Calculated properties

CdBe4Te5 (P21), (10-3) surface; r²SCAN+rVV10; surface energy σ: 0.47 J/m²